First-principles data

With PBEsol at r²SCAN's lattice, we obtain for Cu on Zn's site next to S on O's site in wurtzite ZnO in P63mc (charge +2, C1 symmetry) a sulfur–oxygen bond distance in the defect center of 1.658 Å.